compound  space group  theory  volume [Å³ per atom]
AlLuO3  P-3m1  MACE-MPA-0 (machine-learned potential)  10.9